Computed values

- V2O5 in P212121: r2SCAN+U calculated electronic band gap 2.19 eV; vs experiment: V2O5 (Pmmn): band gap 2.4 eV
- monoclinic As<sub>2</sub>Se<sub>3</sub>: HSE calculated electronic band gap 2.00 eV; vs experiment: optical gap 2.0 eV (monoclinic, single crystal, 10 K, direct-transition fit to absorption edge)
- MgCoAlO4 in P4122: HSE calculated electronic band gap 4.69 eV
- Sr10Co4N9 in P4/n: HSE calculated electronic band gap 1.01 eV
- tetragonal Hf<sub>2</sub>Pt<sub>2</sub>SnGe in I-42d: HSE calculated electronic band gap 1.34 eV
- trigonal La<sub>6</sub>SiTe<sub>5</sub> in P-3m1: HSE calculated electronic band gap 0.00 eV
- triclinic Hf<sub>2</sub>Si<sub>2</sub>Te<sub>3</sub>S<sub>4</sub> in P-1: r2SCAN+rVV10 calculated electronic band gap 0.23 eV
- hexagonal Hg<sub>2</sub>Cd in P6<sub>3</sub>/mmc: r2SCAN+rVV10 calculated electronic band gap 0.00 eV